Simulation summary

Within r2SCAN+U, ZnCoTi(PO4)3 [R3c] is found to have an average volume per atom of 11.9 Å^3/atom.